NbN, (11-20)-oriented slab, ~9 Å thick, outermost Nb replaced by In by DFT-PBE -> density of states N(E) averaged over approximately EF ± 0.2 eV 0.299 states/eV per atom
cubic DyNiSb in F-43m by PW91 -> density of states N(E) averaged over approximately EF ± 0.2 eV 2.430 states/eV per atom, Fermi velocity averaged over the Fermi surface 0.312 10⁵ m/s, electron spin polarization in an energy window around EF -93.68 %, maximum atom-resolved spin moment 5.112 μB
Ti in P6/mmm, (10-10) surface, 14.5 Å film by DFT-PBEsol -> density of states N(E) averaged over approximately EF ± 0.2 eV 1.229 states/eV per atom
tetragonal WGeSi in P4/nmm, (100) surface plane, 8.1 Å thick by DFT-PBE -> density of states N(E) averaged over approximately EF ± 0.2 eV 0.553 states/eV per atom
TiSi in Cmmm, (100) surface, 9.1 Å film by LDA (VWN) -> density of states N(E) averaged over approximately EF ± 0.2 eV 0.843 states/eV per atom
orthorhombic FeCoTe2 in Imm2 by DFT-PBEsol -> density of states N(E) averaged over approximately EF ± 0.2 eV 0.894 states/eV per atom, electron spin polarization in an energy window around EF -8.07 %, maximum atom-resolved spin moment 1.615 μB
monoclinic W6C5 in C2/m, (110) surface plane, 4.4 Å thick by DFT (LDA) -> density of states N(E) averaged over approximately EF ± 0.2 eV 0.575 states/eV per atom
tetragonal AuO2 in I41/amd, (001) surface plane, 4.7 Å thick by DFT-PBE -> density of states N(E) averaged over approximately EF ± 0.2 eV 1.776 states/eV per atom
trigonal NiCuIn in P3m1 by DFT-PBE -> density of states N(E) averaged over approximately EF ± 0.2 eV 0.515 states/eV per atom, Fermi velocity averaged over the Fermi surface 5.720 10⁵ m/s
WC-type WN, (11-20) surface plane, 10.0 Å thick by PW91 -> density of states N(E) averaged over approximately EF ± 0.2 eV 0.426 states/eV per atom
tetragonal GaSnTe2 in P4/mmm, (110) surface plane, 12.2 Å thick by DFT-r2SCAN -> density of states N(E) averaged over approximately EF ± 0.2 eV 0.434 states/eV per atom
cubic LaB6 in Pm-3m by DFT (LDA) -> density of states N(E) averaged over approximately EF ± 0.2 eV 0.131 states/eV per atom
Ge in Ia-3, (110) surface, 9.8 Å film, hydrogen-capped by BLYP -> density of states N(E) averaged over approximately EF ± 0.2 eV 0.019 states/eV per atom
1T-CrTe2 in P-3m1 by rVV10 -> density of states N(E) averaged over approximately EF ± 0.2 eV 0.529 states/eV per atom, Fermi velocity averaged over the Fermi surface 5.026 10⁵ m/s, electron spin polarization in an energy window around EF 45.37 %, maximum atom-resolved spin moment 2.670 μB
rhombohedral InGaAsSb in R3m, (11-20) surface plane, 6.4 Å thick by DFT (LDA) -> density of states N(E) averaged over approximately EF ± 0.2 eV 0.094 states/eV per atom
NiAs-type SnCu, (10-10) surface plane, 7.1 Å thick by DFT-PBEsol -> density of states N(E) averaged over approximately EF ± 0.2 eV 0.510 states/eV per atom
Cu3Au-type PtCu3, (111) surface plane, 6.5 Å thick by DFT-PBE (remark: doubtful) -> density of states N(E) averaged over approximately EF ± 0.2 eV 0.358 states/eV per atom
orthorhombic PdNiGe2 in Pmc21, (010) surface plane, 6.0 Å thick by DFT-r2SCAN -> density of states N(E) averaged over approximately EF ± 0.2 eV 0.574 states/eV per atom
orthorhombic CoNi2Si6 in Immm, (100) surface plane, 5.7 Å thick by r2SCAN+rVV10 (remark: doubtful) -> density of states N(E) averaged over approximately EF ± 0.2 eV 0.480 states/eV per atom
orthorhombic HfNiSi2 in Pmn21, (100) surface plane, 7.7 Å thick by vdW-DF -> density of states N(E) averaged over approximately EF ± 0.2 eV 0.374 states/eV per atom
Al, (111) surface plane, 16.3 Å thick by DFT-PBE -> density of states N(E) averaged over approximately EF ± 0.2 eV 0.440 states/eV per atom
trigonal VSiC2 in P3m1, (11-20) surface plane, 4.7 Å thick by DFT-r2SCAN -> density of states N(E) averaged over approximately EF ± 0.2 eV 0.368 states/eV per atom
tetragonal SrCu2Sb2 in P4/nmm by DFT-r2SCAN -> density of states N(E) averaged over approximately EF ± 0.2 eV 0.307 states/eV per atom
orthorhombic HfPtGe2 in Pmn21, (100) surface plane, 7.7 Å thick by DFT-PBEsol -> density of states N(E) averaged over approximately EF ± 0.2 eV 0.634 states/eV per atom
In, (001)-oriented slab, thickness ≈ 7 Å by DFT-PBEsol (remark: doubtful) -> density of states N(E) averaged over approximately EF ± 0.2 eV 0.344 states/eV per atom
monoclinic FeCo2Ni2 in C2/m, (100) surface plane, 14.2 Å thick by DFT-r2SCAN -> density of states N(E) averaged over approximately EF ± 0.2 eV 0.913 states/eV per atom, electron spin polarization in an energy window around EF -67.94 %, maximum atom-resolved spin moment 2.953 μB
trigonal PdNiBiSb in P3m1, (11-20) surface plane, 6.2 Å thick by DFT-PBE -> density of states N(E) averaged over approximately EF ± 0.2 eV 0.754 states/eV per atom
MnP-type NiSi in Pnma, (001) surface, 8.3 Å film by DFT-PBE -> density of states N(E) averaged over approximately EF ± 0.2 eV 0.438 states/eV per atom
orthorhombic Si3CSn2 in Imm2, (010) surface plane, 11.8 Å thick by DFT-r2SCAN (remark: doubtful) -> density of states N(E) averaged over approximately EF ± 0.2 eV 0.197 states/eV per atom
rhombohedral CoNiSi4 in R-3m by DFT-PBE -> density of states N(E) averaged over approximately EF ± 0.2 eV 0.179 states/eV per atom
O1-CoO2 in P-3m1, sheet, 4 layers by rev-vdW-DF2 -> density of states N(E) averaged over approximately EF ± 0.2 eV 0.874 states/eV per atom, electron spin polarization in an energy window around EF -48.92 %, maximum atom-resolved spin moment 0.640 μB
Pd, (111) surface plane, 6.7 Å thick by DFT-r2SCAN -> density of states N(E) averaged over approximately EF ± 0.2 eV 2.178 states/eV per atom